DFT results

MgCdZnSe$_{3}$ (P6$_{3}$mc), at 3 GPa | GLLB-SC | calculated energy band gap: 2.2 eV